Relaxed structures from a DFT study of F on C's site at the threading edge (a-type) dislocation in SiC (P63mc)

They can include metastable forms and reference structures, such as a clean host or a free molecule. Learned potentials proposed many of the starting structures, and made any amorphous part.

The defect in the perfect supercell (C239FSi240, charge +1), relaxed in r2SCAN:
480
Lattice="15.3883 -15.992 0 15.3883 15.992 0 0 0 10.0766" pbc="T T T"
Si 15.391 -10.645 0.015
Si 18.495 -10.605 0.016
Si 10.771 -7.999 0
Si 13.85 -7.995 0.004
Si 16.927 -7.985 0.008
Si 20.014 -7.977 0.005
Si 6.158 -5.332 0.003
Si 9.236 -5.335 0.003
Si 12.312 -5.333 0.002
Si 15.388 -5.328 0.003
Si 18.465 -5.326 0.001
Si 4.634 -2.673 0.015
Si 7.706 -2.673 0.008
Si 10.778 -2.669 0.004
Si 13.851 -2.666 0.002
Si 16.926 -2.665 -0.001
Si 6.221 -0.006 0.017
Si 9.257 -0.003 0.008
Si 12.32 -0.002 0.002
Si 15.391 0 -0.001
Si 4.659 2.688 0.025
Si 7.715 2.669 0.011
Si 10.782 2.665 0.003
Si 6.17 5.343 0.01
Si 9.24 5.332 0.002
Si 7.698 8 -0.001
Si 16.994 -13.076 0.128
Si 3.331 -0.069 0.128
C 0.044 0.025 1.772
C 27.695 0.002 1.85
C 13.85 13.322 1.85
C 13.85 -13.328 1.872
C 16.945 -13.284 1.942
C 12.311 -10.664 1.885
C 15.393 -10.657 1.901
C 18.473 -10.647 1.908
C 7.694 -7.997 1.886
C 10.772 -7.999 1.888
C 13.849 -7.997 1.892
C 16.928 -7.993 1.896
C 20.009 -7.99 1.894
C 6.157 -5.332 1.89
C 9.234 -5.333 1.891
C 12.311 -5.333 1.891
C 15.388 -5.331 1.891
C 18.465 -5.329 1.89
C 21.543 -5.329 1.885
C 24.619 -5.332 1.878
C 4.624 -2.666 1.901
C 7.699 -2.668 1.897
C 10.775 -2.668 1.893
C 13.851 -2.667 1.89
C 16.926 -2.666 1.888
C 20.003 -2.665 1.884
C 23.079 -2.665 1.877
C 26.156 -2.668 1.865
C 3.126 -0.008 1.942
C 6.174 -0.004 1.909
C 9.243 -0.002 1.896
C 12.315 -0.002 1.891
C 15.389 -0.001 1.888
C 18.465 0 1.884
C 21.54 0 1.879
C 24.617 0 1.87
C 4.629 2.671 1.908
C 7.702 2.665 1.898
C 10.776 2.664 1.891
C 13.851 2.665 1.887
C 16.927 2.665 1.885
C 20.003 2.665 1.882
C 23.081 2.665 1.878
C 26.159 2.664 1.873
C 6.16 5.334 1.897
C 9.236 5.33 1.89
C 12.312 5.33 1.886
C 15.389 5.33 1.883
C 18.465 5.331 1.883
C 21.543 5.33 1.883
C 24.62 5.329 1.882
C 7.695 7.997 1.887
C 10.771 7.994 1.882
C 13.849 7.995 1.879
C 16.927 7.996 1.881
C 20.004 7.996 1.885
C 12.308 10.658 1.871
C 15.387 10.661 1.873
C 18.465 10.662 1.883
C 16.927 13.327 1.872
Si 29.243 -0.885 2.441
Si 15.389 -14.21 2.489
Si 13.846 -11.549 2.517
Si 9.232 -8.887 2.517
Si 12.309 -8.885 2.52
Si 15.387 -8.875 2.529
Si 18.472 -8.868 2.533
Si 21.547 -8.878 2.525
Si 7.696 -6.223 2.521
Si 10.773 -6.222 2.521
Si 13.849 -6.218 2.523
Si 16.927 -6.214 2.524
Si 20.006 -6.212 2.522
Si 23.081 -6.218 2.515
Si 6.165 -3.562 2.529
Si 9.24 -3.558 2.525
Si 12.314 -3.556 2.523
Si 15.389 -3.553 2.521
Si 18.465 -3.552 2.519
Si 21.541 -3.552 2.513
Si 24.616 -3.555 2.505
Si 1.544 -0.891 2.488
Si 7.713 -0.893 2.535
Si 10.781 -0.892 2.525
Si 13.853 -0.89 2.521
Si 16.927 -0.889 2.518
Si 20.002 -0.888 2.514
Si 23.078 -0.889 2.507
Si 26.154 -0.893 2.493
Si 6.173 1.777 2.539
Si 9.243 1.775 2.527
Si 12.316 1.775 2.521
Si 15.39 1.776 2.518
Si 18.465 1.776 2.515
Si 21.541 1.776 2.511
Si 24.617 1.775 2.505
Si 27.693 1.774 2.499
Si 7.701 4.444 2.527
Si 10.776 4.442 2.521
Si 13.851 4.441 2.517
Si 16.927 4.441 2.515
Si 20.003 4.441 2.514
Si 23.08 4.441 2.513
Si 26.157 4.44 2.512
Si 4.626 4.454 2.538
Si 9.235 7.108 2.518
Si 12.311 7.106 2.514
Si 15.388 7.106 2.513
Si 18.465 7.106 2.514
Si 21.543 7.106 2.516
Si 10.769 9.771 2.508
Si 13.847 9.771 2.506
Si 16.925 9.77 2.511
Si 20.005 9.77 2.518
Si 12.304 12.436 2.494
Si 15.384 12.434 2.498
Si 18.467 12.433 2.516
Si 16.932 -11.51 2.573
Si 4.655 -0.906 2.573
Si 3.104 1.79 2.559
C 29.223 -0.897 4.337
C 15.386 -14.224 4.387
C 13.85 -11.552 4.41
C 9.232 -8.886 4.411
C 12.31 -8.887 4.414
C 15.388 -8.887 4.423
C 18.466 -8.884 4.426
C 21.542 -8.886 4.419
C 7.693 -6.22 4.415
C 10.772 -6.221 4.416
C 13.849 -6.222 4.417
C 16.926 -6.22 4.418
C 20.003 -6.22 4.415
C 23.079 -6.222 4.409
C 6.155 -3.554 4.423
C 9.234 -3.556 4.419
C 12.311 -3.556 4.417
C 15.388 -3.556 4.416
C 18.463 -3.555 4.413
C 21.539 -3.555 4.407
C 24.614 -3.558 4.399
C 1.531 -0.887 4.387
C 7.697 -0.89 4.427
C 10.774 -0.891 4.419
C 13.85 -0.891 4.415
C 16.926 -0.89 4.412
C 20.001 -0.89 4.408
C 23.076 -0.891 4.401
C 26.149 -0.894 4.385
C 3.079 1.776 4.441
C 6.156 1.775 4.432
C 9.235 1.775 4.421
C 12.312 1.775 4.416
C 15.389 1.775 4.412
C 18.465 1.776 4.409
C 21.541 1.776 4.406
C 24.618 1.775 4.4
C 27.695 1.775 4.393
C 4.616 4.441 4.431
C 7.695 4.44 4.421
C 10.772 4.44 4.415
C 13.85 4.441 4.411
C 16.927 4.441 4.41
C 20.004 4.442 4.409
C 23.081 4.441 4.407
C 26.159 4.441 4.406
C 9.231 7.105 4.412
C 12.31 7.106 4.408
C 15.388 7.107 4.407
C 18.465 7.107 4.409
C 21.543 7.107 4.41
C 10.767 9.769 4.402
C 13.847 9.771 4.401
C 16.926 9.772 4.405
C 20.004 9.773 4.412
C 12.3 12.431 4.386
C 15.385 12.436 4.393
C 18.466 12.439 4.409
C 16.927 -11.551 4.454
C 4.617 -0.889 4.454
Si 13.844 -13.329 5.018
Si 12.306 -10.663 5.033
Si 10.77 -7.998 5.037
Si 13.846 -7.996 5.042
Si 16.926 -7.994 5.046
Si 20.006 -7.993 5.043
Si 6.155 -5.335 5.04
Si 9.233 -5.333 5.041
Si 12.31 -5.332 5.041
Si 15.387 -5.331 5.041
Si 18.465 -5.33 5.039
Si 21.542 -5.33 5.035
Si 24.617 -5.333 5.027
Si 7.698 -2.669 5.046
Si 10.774 -2.668 5.043
Si 13.85 -2.667 5.04
Si 16.926 -2.666 5.038
Si 20.002 -2.666 5.034
Si 23.077 -2.667 5.026
Si 26.151 -2.671 5.015
Si 9.239 -0.002 5.046
Si 12.314 -0.001 5.041
Si 15.389 -0.001 5.037
Si 18.464 -0.001 5.034
Si 21.538 -0.001 5.029
Si 24.612 -0.003 5.019
Si 27.686 -0.009 4.993
Si 30.745 -0.019 4.973
Si 7.701 2.666 5.048
Si 10.776 2.665 5.041
Si 13.852 2.664 5.037
Si 16.927 2.664 5.034
Si 20.003 2.664 5.032
Si 23.078 2.664 5.028
Si 26.154 2.663 5.023
Si 6.16 5.333 5.047
Si 9.236 5.33 5.04
Si 12.313 5.329 5.035
Si 15.389 5.329 5.033
Si 18.465 5.329 5.033
Si 21.542 5.329 5.032
Si 24.618 5.329 5.032
Si 7.695 7.996 5.037
Si 10.771 7.993 5.031
Si 13.849 7.994 5.029
Si 16.926 7.993 5.031
Si 20.004 7.993 5.034
Si 23.081 7.994 5.036
Si 12.304 10.656 5.02
Si 15.385 10.657 5.023
Si 18.464 10.657 5.032
Si 13.836 13.319 4.993
Si 16.923 13.323 5.018
Si 16.918 -13.345 5.057
Si 15.381 -10.66 5.053
Si 18.47 -10.657 5.058
Si 4.615 -2.674 5.052
Si 3.059 -0.001 5.057
Si 6.163 -0.001 5.059
Si 4.622 2.667 5.06
C 30.683 -0.055 6.829
C 13.845 -13.33 6.911
C 12.309 -10.664 6.923
C 15.385 -10.67 6.942
C 18.462 -10.67 6.943
C 7.693 -7.996 6.925
C 10.771 -7.998 6.926
C 13.849 -8 6.931
C 16.926 -7.999 6.934
C 20.003 -7.999 6.931
C 6.153 -5.33 6.93
C 9.232 -5.332 6.929
C 12.31 -5.334 6.929
C 15.387 -5.333 6.929
C 18.463 -5.333 6.928
C 21.54 -5.333 6.923
C 24.615 -5.335 6.916
C 4.609 -2.665 6.942
C 7.693 -2.667 6.935
C 10.772 -2.668 6.931
C 13.849 -2.668 6.928
C 16.925 -2.667 6.926
C 20 -2.667 6.922
C 23.075 -2.669 6.915
C 26.146 -2.673 6.904
C 6.148 -0.001 6.943
C 9.233 -0.002 6.934
C 12.312 -0.002 6.929
C 15.388 -0.002 6.926
C 18.463 -0.001 6.922
C 21.537 -0.002 6.917
C 24.606 -0.004 6.907
C 27.666 -0.014 6.883
C 7.694 2.664 6.937
C 10.773 2.664 6.93
C 13.85 2.664 6.925
C 16.927 2.664 6.923
C 20.003 2.665 6.92
C 23.079 2.664 6.917
C 26.155 2.663 6.912
C 6.155 5.328 6.936
C 9.233 5.328 6.928
C 12.311 5.329 6.924
C 15.389 5.33 6.922
C 18.466 5.33 6.921
C 21.543 5.33 6.921
C 24.619 5.33 6.921
C 7.692 7.993 6.926
C 10.768 7.991 6.92
C 13.848 7.994 6.918
C 16.927 7.995 6.919
C 20.004 7.996 6.923
C 12.3 10.651 6.908
C 15.385 10.658 6.912
C 18.465 10.66 6.922
C 13.822 13.304 6.883
C 16.923 13.323 6.911
C 16.907 -13.369 6.97
C 3.032 0.002 6.97
C 4.611 2.66 6.954
Si 12.303 -12.441 7.545
Si 23.078 -4.444 7.549
Si 26.152 -4.449 7.541
Si 21.538 -1.778 7.549
Si 24.61 -1.781 7.54
Si 27.68 -1.788 7.525
Si 1.378 0.794 7.539
Si 23.072 0.887 7.545
Si 26.138 0.883 7.532
Si 29.185 0.876 7.501
Si 24.616 3.553 7.547
Si 12.306 8.877 7.546
Si 15.387 8.88 7.547
Si 13.835 11.533 7.532
Si 16.923 11.543 7.544
Si 15.352 14.175 7.501
Si 15.384 -12.451 7.559
Si 18.456 -12.446 7.571
Si 10.768 -9.774 7.554
Si 13.845 -9.776 7.56
Si 16.925 -9.772 7.566
Si 20.008 -9.771 7.565
Si 9.232 -7.11 7.558
Si 12.309 -7.11 7.56
Si 15.386 -7.107 7.562
Si 18.465 -7.106 7.562
Si 21.544 -7.107 7.558
Si 4.613 -4.447 7.559
Si 7.695 -4.446 7.561
Si 10.772 -4.445 7.561
Si 13.849 -4.443 7.56
Si 16.925 -4.442 7.559
Si 20.002 -4.442 7.556
Si 3.066 -1.776 7.558
Si 6.157 -1.781 7.566
Si 9.236 -1.779 7.564
Si 12.312 -1.778 7.561
Si 15.388 -1.778 7.558
Si 18.463 -1.777 7.555
Si 4.607 0.881 7.571
Si 7.7 0.888 7.567
Si 10.777 0.888 7.562
Si 13.852 0.888 7.558
Si 16.926 0.888 7.555
Si 20 0.888 7.551
Si 6.161 3.555 7.569
Si 9.238 3.554 7.562
Si 12.314 3.553 7.557
Si 15.389 3.553 7.555
Si 18.465 3.553 7.553
Si 21.54 3.553 7.551
Si 7.698 6.22 7.561
Si 10.773 6.217 7.555
Si 13.85 6.217 7.552
Si 16.927 6.217 7.552
Si 20.003 6.217 7.553
Si 23.08 6.218 7.553
Si 9.232 8.882 7.552
Si 18.465 8.881 7.552
Si 21.542 8.882 7.556
C 12.316 -12.441 9.441
C 10.773 -9.776 9.449
C 20.003 -4.442 9.45
C 23.081 -4.442 9.444
C 26.155 -4.447 9.435
C 18.464 -1.777 9.449
C 21.539 -1.777 9.444
C 24.614 -1.778 9.435
C 27.687 -1.784 9.421
C 16.927 0.888 9.449
C 20.001 0.889 9.446
C 23.073 0.889 9.44
C 26.14 0.887 9.427
C 29.183 0.889 9.394
C 15.39 3.554 9.449
C 18.465 3.554 9.447
C 21.542 3.554 9.445
C 24.62 3.554 9.442
C 10.774 6.217 9.45
C 13.851 6.218 9.447
C 16.928 6.219 9.447
C 20.004 6.22 9.448
C 23.081 6.219 9.448
C 9.234 8.883 9.446
C 12.308 8.877 9.441
C 15.389 8.884 9.442
C 18.466 8.886 9.447
C 13.839 11.533 9.427
C 16.929 11.555 9.44
C 15.363 14.167 9.393
C 15.415 -12.47 9.466
C 18.512 -12.381 9.471
C 13.853 -9.782 9.456
C 16.932 -9.768 9.463
C 20.025 -9.752 9.461
C 9.234 -7.11 9.452
C 12.312 -7.113 9.454
C 15.388 -7.108 9.457
C 18.467 -7.106 9.457
C 21.549 -7.101 9.452
C 4.612 -4.437 9.455
C 7.696 -4.445 9.456
C 10.773 -4.446 9.455
C 13.849 -4.444 9.455
C 16.926 -4.443 9.454
C 6.164 -1.778 9.463
C 9.238 -1.779 9.459
C 12.313 -1.779 9.455
C 15.388 -1.778 9.452
C 3.065 -1.74 9.466
C 4.691 0.897 9.471
C 7.725 0.892 9.462
C 10.784 0.888 9.456
C 13.853 0.888 9.452
C 6.175 3.563 9.464
C 9.242 3.555 9.457
C 12.315 3.554 9.452
C 7.702 6.222 9.455
C 21.542 8.886 9.451
Si 30.719 -0.033 9.891
F 2.169 1.25 9.938
Si 27.666 -0.009 10.042
Si 13.826 13.303 10.042
Si 13.838 -13.344 10.067
Si 12.307 -10.665 10.074
Si 7.694 -7.997 10.075
Si 21.544 -5.325 10.073
Si 24.618 -5.332 10.066
Si 20.002 -2.664 10.072
Si 23.077 -2.665 10.065
Si 26.148 -2.671 10.054
Si 18.464 0 10.072
Si 21.537 0 10.067
Si 24.607 -0.002 10.059
Si 13.854 2.665 10.075
Si 16.928 2.665 10.073
Si 20.003 2.665 10.07
Si 23.078 2.664 10.066
Si 26.154 2.661 10.06
Si 12.314 5.33 10.074
Si 15.39 5.33 10.072
Si 18.465 5.33 10.071
Si 21.542 5.33 10.071
Si 24.619 5.329 10.07
Si 10.771 7.993 10.07
Si 13.849 7.994 10.067
Si 16.926 7.994 10.069
Si 20.004 7.995 10.073
Si 12.302 10.651 10.059
Si 15.383 10.659 10.06
Si 18.462 10.659 10.073
Si 16.908 13.325 10.067

The defect in the perfect supercell (C239FSi240, charge +1), relaxed in r2SCAN:
480
Lattice="15.3883 -15.992 0 15.3883 15.992 0 0 0 10.0766" pbc="T T T"
Si 7.695 -7.995 -0.001
Si 20.005 -7.994 -0.001
Si 9.234 -5.33 -0.001
Si 10.773 -2.665 -0.001
Si 13.85 -2.664 -0.001
Si 16.927 -2.664 -0.001
Si 6.158 0 0
Si 9.235 0 -0.001
Si 12.312 0 -0.001
Si 15.389 0 -0.001
Si 18.465 0 -0.001
Si 21.542 0 -0.001
Si 24.618 0 -0.001
Si 4.618 2.667 0.003
Si 7.696 2.666 0
Si 10.773 2.665 0
Si 13.85 2.665 0
Si 16.927 2.665 0
Si 20.004 2.666 0
Si 23.081 2.666 0
Si 26.159 2.667 0.003
Si 6.156 5.332 0
Si 9.234 5.331 0
Si 12.311 5.33 0
Si 15.389 5.33 0
Si 18.466 5.33 0
Si 21.543 5.331 0
Si 24.621 5.332 0
Si 7.694 7.996 -0.001
Si 10.771 7.995 0
Si 13.849 7.995 0.001
Si 16.928 7.995 0.001
Si 20.006 7.996 0
Si 12.309 10.659 0
Si 15.388 10.66 0.004
Si 18.468 10.66 0
F 15.371 -15.963 1.2
C 13.861 -13.353 1.885
C 16.918 -13.352 1.885
C 12.312 -10.665 1.886
C 15.389 -10.665 1.883
C 18.465 -10.665 1.887
C 7.694 -7.996 1.888
C 10.773 -7.997 1.888
C 13.85 -7.997 1.887
C 16.927 -7.997 1.887
C 20.005 -7.997 1.888
C 6.154 -5.329 1.888
C 9.233 -5.33 1.888
C 12.311 -5.331 1.887
C 15.389 -5.331 1.887
C 18.466 -5.331 1.887
C 21.544 -5.331 1.888
C 24.623 -5.33 1.887
C 4.612 -2.663 1.885
C 7.693 -2.664 1.887
C 10.771 -2.665 1.888
C 13.85 -2.665 1.888
C 16.928 -2.665 1.888
C 20.006 -2.665 1.888
C 23.084 -2.665 1.887
C 26.164 -2.663 1.884
C 3.047 0.004 1.887
C 6.15 0.002 1.887
C 9.231 0.001 1.888
C 12.31 0 1.888
C 15.389 0 1.888
C 18.467 0.001 1.888
C 21.546 0.001 1.888
C 24.627 0.002 1.887
C 27.731 0.003 1.886
C 4.613 2.664 1.891
C 7.693 2.666 1.889
C 10.771 2.666 1.889
C 13.85 2.666 1.888
C 16.928 2.666 1.888
C 20.006 2.666 1.888
C 23.084 2.666 1.889
C 26.164 2.663 1.89
C 6.155 5.33 1.889
C 9.233 5.331 1.889
C 12.311 5.331 1.889
C 15.389 5.331 1.889
C 18.466 5.331 1.889
C 21.544 5.331 1.889
C 24.622 5.33 1.889
C 7.695 7.996 1.888
C 10.773 7.998 1.889
C 13.85 7.997 1.889
C 16.927 7.997 1.889
C 20.004 7.998 1.889
C 12.314 10.664 1.888
C 15.388 10.665 1.892
C 18.463 10.665 1.888
C 13.867 13.347 1.887
C 16.909 13.349 1.888
Si 13.851 -11.545 2.515
Si 16.927 -11.544 2.516
Si 9.233 -8.883 2.519
Si 12.311 -8.882 2.519
Si 15.389 -8.881 2.517
Si 18.466 -8.882 2.519
Si 21.544 -8.883 2.52
Si 7.695 -6.219 2.519
Si 10.773 -6.218 2.519
Si 13.85 -6.217 2.518
Si 16.927 -6.217 2.518
Si 20.004 -6.218 2.519
Si 23.082 -6.219 2.519
Si 6.158 -3.555 2.518
Si 9.234 -3.554 2.519
Si 12.311 -3.553 2.519
Si 15.388 -3.552 2.519
Si 18.466 -3.553 2.519
Si 21.543 -3.554 2.519
Si 24.619 -3.555 2.518
Si 4.618 -0.891 2.517
Si 7.695 -0.889 2.52
Si 10.773 -0.888 2.519
Si 13.85 -0.888 2.519
Si 16.927 -0.888 2.519
Si 20.005 -0.888 2.519
Si 23.082 -0.889 2.519
Si 26.159 -0.891 2.516
Si 3.081 1.778 2.524
Si 6.158 1.778 2.521
Si 9.234 1.777 2.52
Si 12.311 1.777 2.52
Si 15.389 1.777 2.52
Si 18.466 1.777 2.52
Si 21.543 1.777 2.52
Si 24.62 1.778 2.52
Si 27.697 1.778 2.524
Si 4.619 4.444 2.521
Si 7.696 4.443 2.52
Si 10.773 4.442 2.52
Si 13.85 4.442 2.52
Si 16.927 4.442 2.52
Si 20.005 4.442 2.52
Si 23.081 4.443 2.52
Si 26.159 4.443 2.52
Si 9.233 7.108 2.52
Si 12.311 7.107 2.52
Si 15.389 7.106 2.521
Si 18.466 7.107 2.52
Si 21.544 7.108 2.52
Si 10.771 9.773 2.52
Si 13.85 9.77 2.521
Si 16.927 9.771 2.521
Si 20.006 9.773 2.52
Si 12.307 12.437 2.517
Si 15.389 12.434 2.525
Si 18.469 12.438 2.517
Si 15.391 -14.128 2.633
Si 1.602 -0.928 2.638
Si 29.171 -0.933 2.635
C 13.848 -11.544 4.406
C 16.93 -11.544 4.407
C 9.233 -8.884 4.414
C 12.31 -8.882 4.413
C 15.389 -8.883 4.411
C 18.467 -8.882 4.413
C 21.544 -8.884 4.414
C 7.694 -6.219 4.413
C 10.772 -6.218 4.413
C 13.85 -6.218 4.413
C 16.927 -6.218 4.413
C 20.005 -6.218 4.413
C 23.083 -6.219 4.413
C 6.156 -3.554 4.412
C 9.233 -3.553 4.413
C 12.311 -3.553 4.413
C 15.389 -3.553 4.413
C 18.466 -3.553 4.413
C 21.544 -3.553 4.413
C 24.621 -3.554 4.412
C 4.622 -0.889 4.408
C 7.696 -0.888 4.414
C 10.773 -0.888 4.414
C 13.85 -0.888 4.414
C 16.927 -0.888 4.413
C 20.005 -0.888 4.413
C 23.081 -0.888 4.413
C 26.155 -0.889 4.407
C 3.078 1.777 4.416
C 6.156 1.778 4.415
C 9.234 1.777 4.414
C 12.311 1.777 4.414
C 15.389 1.777 4.414
C 18.466 1.777 4.414
C 21.544 1.777 4.414
C 24.621 1.777 4.415
C 27.699 1.777 4.415
C 4.617 4.443 4.415
C 7.695 4.443 4.414
C 10.772 4.443 4.414
C 13.85 4.442 4.414
C 16.927 4.442 4.414
C 20.005 4.443 4.414
C 23.082 4.443 4.414
C 26.16 4.443 4.414
C 9.233 7.108 4.414
C 12.311 7.108 4.415
C 15.389 7.107 4.415
C 18.466 7.108 4.415
C 21.544 7.108 4.414
C 10.771 9.772 4.414
C 13.85 9.772 4.416
C 16.928 9.772 4.416
C 20.006 9.772 4.414
C 12.307 12.434 4.408
C 15.389 12.438 4.417
C 18.47 12.434 4.408
C 15.389 -14.192 4.475
C 1.561 -0.901 4.48
C 29.217 -0.901 4.478
Si 13.831 -13.303 5.047
Si 16.946 -13.303 5.048
Si 12.306 -10.654 5.037
Si 15.388 -10.655 5.034
Si 18.471 -10.654 5.037
Si 7.694 -7.995 5.038
Si 10.77 -7.993 5.037
Si 13.849 -7.992 5.037
Si 16.928 -7.992 5.037
Si 20.007 -7.993 5.037
Si 6.157 -5.332 5.038
Si 9.234 -5.33 5.037
Si 12.311 -5.329 5.037
Si 15.389 -5.329 5.037
Si 18.466 -5.329 5.037
Si 21.543 -5.33 5.037
Si 24.62 -5.332 5.037
Si 4.622 -2.668 5.035
Si 7.697 -2.665 5.037
Si 10.773 -2.665 5.037
Si 13.85 -2.664 5.037
Si 16.927 -2.664 5.037
Si 20.004 -2.665 5.037
Si 23.08 -2.666 5.037
Si 26.155 -2.668 5.035
Si 0.001 -0.001 5.046
Si 3.107 0.004 5.05
Si 6.163 0.002 5.038
Si 9.237 0.001 5.038
Si 12.312 0.001 5.038
Si 15.389 0 5.038
Si 18.465 0.001 5.038
Si 21.54 0.001 5.038
Si 24.613 0.001 5.037
Si 27.67 0.004 5.048
Si 4.624 2.67 5.04
Si 7.698 2.667 5.039
Si 10.774 2.666 5.038
Si 13.85 2.665 5.038
Si 16.927 2.665 5.038
Si 20.003 2.666 5.038
Si 23.079 2.667 5.039
Si 26.153 2.67 5.039
Si 6.159 5.333 5.039
Si 9.235 5.331 5.038
Si 12.312 5.329 5.039
Si 15.389 5.329 5.039
Si 18.466 5.33 5.039
Si 21.542 5.331 5.038
Si 24.618 5.333 5.038
Si 7.695 7.996 5.038
Si 10.772 7.993 5.038
Si 13.85 7.992 5.039
Si 16.928 7.992 5.039
Si 20.005 7.994 5.038
Si 12.308 10.654 5.038
Si 15.389 10.653 5.041
Si 18.469 10.654 5.038
Si 13.839 13.299 5.05
Si 16.938 13.299 5.051
C 13.84 -13.307 6.917
C 16.936 -13.308 6.918
C 12.309 -10.658 6.926
C 15.388 -10.658 6.923
C 18.468 -10.658 6.926
C 7.694 -7.995 6.926
C 10.771 -7.994 6.926
C 13.85 -7.994 6.925
C 16.927 -7.995 6.925
C 20.006 -7.994 6.926
C 6.156 -5.33 6.926
C 9.233 -5.33 6.926
C 12.311 -5.33 6.926
C 15.389 -5.33 6.926
C 18.466 -5.33 6.926
C 21.544 -5.33 6.926
C 24.621 -5.331 6.926
C 4.618 -2.666 6.924
C 7.695 -2.665 6.926
C 10.772 -2.665 6.926
C 13.85 -2.665 6.926
C 16.927 -2.665 6.926
C 20.005 -2.665 6.926
C 23.082 -2.665 6.926
C 26.158 -2.666 6.924
C 0 0.001 6.933
C 3.099 -0.001 6.92
C 6.159 0.001 6.927
C 9.235 0 6.926
C 12.311 0 6.926
C 15.389 0 6.926
C 18.466 0 6.926
C 21.542 0 6.926
C 24.618 0 6.927
C 27.678 -0.001 6.918
C 4.619 2.667 6.93
C 7.695 2.666 6.927
C 10.772 2.666 6.927
C 13.85 2.666 6.927
C 16.927 2.666 6.927
C 20.005 2.666 6.927
C 23.082 2.666 6.927
C 26.158 2.667 6.929
C 6.156 5.332 6.927
C 9.233 5.331 6.927
C 12.311 5.331 6.927
C 15.389 5.331 6.927
C 18.466 5.331 6.927
C 21.544 5.331 6.927
C 24.621 5.332 6.927
C 7.694 7.997 6.926
C 10.771 7.995 6.927
C 13.85 7.995 6.928
C 16.928 7.995 6.928
C 20.006 7.995 6.927
C 12.309 10.659 6.927
C 15.389 10.659 6.93
C 18.468 10.659 6.928
C 13.839 13.31 6.92
C 16.938 13.31 6.921
Si 15.388 -12.43 7.549
Si 1.577 0.911 7.499
Si 29.198 0.912 7.497
Si 15.388 14.173 7.501
Si 12.301 -12.428 7.561
Si 18.476 -12.428 7.562
Si 10.769 -9.768 7.557
Si 13.848 -9.768 7.556
Si 16.929 -9.768 7.556
Si 20.008 -9.768 7.558
Si 9.232 -7.106 7.557
Si 12.31 -7.105 7.557
Si 15.388 -7.104 7.556
Si 18.467 -7.105 7.557
Si 21.544 -7.106 7.557
Si 4.619 -4.445 7.557
Si 7.696 -4.442 7.557
Si 10.773 -4.441 7.557
Si 13.85 -4.441 7.557
Si 16.927 -4.441 7.557
Si 20.004 -4.441 7.557
Si 23.081 -4.442 7.557
Si 26.158 -4.445 7.557
Si 3.084 -1.78 7.552
Si 6.16 -1.777 7.557
Si 9.236 -1.776 7.557
Si 12.312 -1.776 7.557
Si 15.389 -1.776 7.557
Si 18.465 -1.776 7.557
Si 21.541 -1.776 7.557
Si 24.617 -1.777 7.556
Si 27.692 -1.78 7.551
Si 4.63 0.893 7.563
Si 7.7 0.89 7.558
Si 10.774 0.889 7.558
Si 13.85 0.889 7.558
Si 16.927 0.889 7.558
Si 20.003 0.889 7.558
Si 23.077 0.89 7.558
Si 26.147 0.893 7.562
Si 6.161 3.557 7.559
Si 9.236 3.554 7.558
Si 12.312 3.553 7.558
Si 15.388 3.553 7.558
Si 18.465 3.553 7.558
Si 21.541 3.555 7.558
Si 24.616 3.557 7.559
Si 7.696 6.22 7.558
Si 10.773 6.218 7.558
Si 13.85 6.217 7.559
Si 16.927 6.217 7.559
Si 20.005 6.218 7.558
Si 23.081 6.22 7.558
Si 9.233 8.884 7.558
Si 12.309 8.88 7.558
Si 15.389 8.879 7.56
Si 18.468 8.88 7.559
Si 21.544 8.884 7.558
Si 13.847 11.537 7.563
Si 16.93 11.537 7.564
C 15.388 -12.438 9.445
C 3.077 -1.776 9.447
C 27.7 -1.776 9.446
C 1.567 0.906 9.372
C 29.207 0.907 9.367
C 15.388 14.187 9.376
C 12.313 -12.439 9.458
C 18.464 -12.439 9.458
C 10.772 -9.773 9.452
C 13.85 -9.773 9.45
C 16.927 -9.773 9.45
C 20.005 -9.773 9.452
C 9.233 -7.107 9.452
C 12.311 -7.107 9.451
C 15.389 -7.107 9.451
C 18.466 -7.107 9.451
C 21.544 -7.107 9.452
C 4.616 -4.441 9.451
C 7.694 -4.442 9.452
C 10.772 -4.442 9.452
C 13.85 -4.442 9.451
C 16.927 -4.442 9.451
C 20.005 -4.442 9.452
C 23.083 -4.442 9.452
C 26.161 -4.442 9.451
C 6.155 -1.776 9.451
C 9.233 -1.776 9.452
C 12.311 -1.776 9.452
C 15.389 -1.776 9.452
C 18.466 -1.776 9.452
C 21.544 -1.776 9.452
C 24.622 -1.776 9.451
C 4.613 0.888 9.459
C 7.693 0.889 9.453
C 10.771 0.889 9.453
C 13.85 0.889 9.452
C 16.927 0.889 9.452
C 20.005 0.889 9.452
C 23.084 0.889 9.452
C 26.163 0.888 9.458
C 6.154 3.553 9.454
C 9.233 3.554 9.453
C 12.311 3.554 9.453
C 15.389 3.554 9.453
C 18.466 3.554 9.453
C 21.544 3.554 9.453
C 24.623 3.553 9.454
C 7.694 6.219 9.453
C 10.772 6.22 9.453
C 13.85 6.22 9.453
C 16.927 6.22 9.453
C 20.005 6.22 9.453
C 23.083 6.219 9.453
C 9.233 8.885 9.452
C 12.311 8.886 9.453
C 15.389 8.887 9.455
C 18.465 8.886 9.453
C 21.544 8.885 9.452
C 13.85 11.553 9.459
C 16.927 11.554 9.46
Si 15.386 -15.987 9.638
Si 13.855 -13.327 10.059
Si 16.922 -13.327 10.06
Si 12.31 -10.657 10.075
Si 15.388 -10.656 10.071
Si 18.467 -10.657 10.075
Si 10.772 -7.994 10.075
Si 13.85 -7.993 10.074
Si 16.927 -7.993 10.074
Si 6.157 -5.331 10.075
Si 12.311 -5.329 10.075
Si 15.388 -5.328 10.075
Si 18.466 -5.329 10.075
Si 21.543 -5.33 10.075
Si 24.619 -5.332 10.075
Si 4.621 -2.667 10.072
Si 7.697 -2.666 10.075
Si 20.004 -2.665 10.075
Si 23.08 -2.666 10.075
Si 26.156 -2.667 10.072
Si 3.073 -0.004 10.062
Si 27.703 -0.003 10.061
Si 13.848 13.333 10.062
Si 16.928 13.334 10.063
